Simulation summary

- protolytic elimination of HF from MoF5 + HCOOH to form Mo(HCOO)F4 in the gas phase: ωB97M-V//ωB97X-D3(BJ) (remark: this method missed its lab check on activation energies; a lower saddle may exist) activation enthalpy ΔH‡ at 298 K for the doublet pathway from isolated reactants -12.4 kJ mol⁻¹
- gas-phase ion-pair dissociation e⁻ + NbF2Cl3 → NbF2Cl2⁺ + Cl⁻ + e⁻: CCSD(T)//ωB97X-D3(BJ) (remark: not checked against measurements; some of this molecule's thresholds have a large triples correction) thermodynamic energy threshold E_thr at 0 K 7.74 eV
- Mo atom dissolved interstitially in amorphous SrTiO3, charge state +5, EF at midgap, averaged over the lowest-energy site of each cell: PBEsol on r2SCAN geometries (remark: not checked against measurements; a learned potential made the glass; this method may prefer other sites) E_sol (ref. bulk Mo) -0.30 eV, solution energy relative to a free molybdenum atom -7.42 eV
- reaction Co(tmeda)Cl2(g) + 3 Al(C2H5)3(g) → CoAl(s) + 2 AlCl(g) + 11 C2H4(g) + 2 HCN(g) + 15/2 H2(g), tmeda: tetramethylethylenediamine: rev-vdW-DF2 (remark: this method missed its lab check, putting depositions too far uphill) ΔEel for the reaction 13.52 eV, ΔG_rxn (200 °C, each gas at 1 bar) -0.95 eV, ΔG_rxn (300 °C, each gas at 1 bar) -3.47 eV, ΔG_rxn (400 °C, each gas at 1 bar) -5.98 eV
- HCO on N(CH3)2-precovered Mo(110) (2.7 N(CH3)2/nm²), A = 1.12 nm²: rev-vdW-DF2 Bader charge on the adsorbate (net) -1.22 e, work function change upon adsorption, ΔΦ -0.02 eV, highest-frequency harmonic mode of the adsorbate 2897 cm-1
- neutral Ge–O bond hydrolysis in Ge(OGeH3)2(OH)–OGeH3 (GeO2 cluster model) in water, microsolvated by 3 additional waters, in pure water, associative channel: r2SCAN-D4/SMD//B3LYP-D4 (remark: this method missed its lab check) Gibbs energy of activation at 25 °C taken as the largest increase from the reactants or any preceding minimum 48.9 kJ mol⁻¹, log10 of the Eyring rate constant per bond (s⁻¹) in pure water at 25 °C 4.2
- HfSiO4 in I41/amd, Mn on Hf's site, net spin 3 μB at charge 0 and 4 μB at charge -1: HISS (remark: such values missed their lab check) energy released on relaxing charge state 0 from the equilibrium geometry of charge state -1 to its own 1.29 eV, Huang–Rhys factor on the q = 0 potential energy surface, starting from the q = -1 structure 25, effective mode energy in charge state 0, one-dimensional 0/-1 configuration coordinate 44 meV, energy released on relaxing charge state -1 from the equilibrium geometry of charge state 0 to its own 1.52 eV, Huang–Rhys factor on the q = -1 potential energy surface, starting from the q = 0 structure 41, effective mode energy in charge state -1, one-dimensional 0/-1 configuration coordinate 32 meV
- Si(100)-(2×1), with one H on each dimer atom, reaction Si-H* + InCl3 → Si-InCl2* + HCl (ligand exchange on a hydrogen-ended surface), 1.18 nm² cell: transition-state theory on HSE06-D3(BJ)//r2SCAN+rVV10 with a ωB97M-V cluster correction (remark: not checked against measurements; a higher saddle may lie on the way; other bonds change too) decadic logarithm of the rate of passage over the barrier (s⁻¹ per empty site) starting from gas at 1 Torr and 100 °C -5.5, decadic logarithm of the rate of passage over the barrier (s⁻¹ per empty site) starting from gas at 1 Torr and 200 °C -4.0, decadic logarithm of the rate of passage over the barrier (s⁻¹ per empty site) starting from gas at 1 Torr and 300 °C -3.0, decadic logarithm of the rate of passage over the barrier (s⁻¹ per empty site) starting from gas at 1 Torr and 400 °C -2.2, decadic logarithm of the unimolecular rate constant (s⁻¹) for reaction of the adsorbed complex at 100 °C -4.3, decadic logarithm of the unimolecular rate constant (s⁻¹) for reaction of the adsorbed complex at 200 °C -0.7
- La atom dissolved interstitially in amorphous Ga2O3, total charge +3, sample mean over the set of cells: r2SCAN meta-GGA (remark: not checked against measurements; a learned potential made the glass) effective migration barrier over 10 Å, measured from the lowest site 3.70 eV
- F⁻ + TaF3(NiPr2) dissociation channel of isolated TaF4(NiPr2)⁻: ωB97M-V//ωB97X-D3(BJ) (remark: not checked against measurements) ΔE_diss(0 K) 3.48 eV
- amorphous ternary oxide containing indium and gallium in a mole ratio of 1 to 2, In atom (with a share of the trapped electrons; neighbours O at 2.19, 2.21, 2.26, 2.29 and 2.44 Å; nearest metal Ga at 2.58 Å; 2.74 Å from the defect) at interstitial H (charge -1; as a hydroxyl; nearest metals Ga at 2.4 Å, In at 2.7 Å, Ga at 2.8 Å, Ga at 3.1 Å and Ga at 3.2 Å): LAK ΔSCF on r2SCAN geometries (remark: not checked against measurements; a learned potential made the glass; metals trap two of the electrons, and in HSE06 such forms are almost never as stable as charge +1; includes a lasting rearrangement of the glass; without the cell's charged background, about 0.2 eV higher per unit of positive charge) In 3d core-level shift (CLS) from the mean In binding energy in the pristine film -0.46 eV
- oxygen interstitial near the heterointerface of an amorphous Al2O3 film on amorphous SiO2, interface 1, depth 4.7 Å into a-Al2O3, CN(Al) = 2 and CN(O) = 1 for charge +1, CN(Al) = 3 for charge -2: HSE06 hybrid DFT (remark: one site in one model; includes a wider rearrangement of the stack; the defect moves or rebonds away from this site; not converged with the cell's size; its depth differs with its charge; this method missed its lab check) ε(0/-2) − E_VBM, a-Al2O3 1.89 eV, separation between the amorphous Al2O3 conduction-band edge and the 0/-2 trap level, EC − Et 3.55 eV, ε(0/-2) − E_VBM, a-SiO2 2.40 eV, separation between the amorphous SiO2 conduction-band edge and the 0/-2 trap level, EC − Et 5.07 eV